crystal & symmetry & method & effective hole mass parallel to the ab plane [mₑ] & hole eff. mass (c direction) [mₑ] \\
\hline
tetragonal LuCu$_2$O$_4$ & I4$_1$/a, no. 88 & DFT (r2SCAN) & 6.2 & 3.3 \\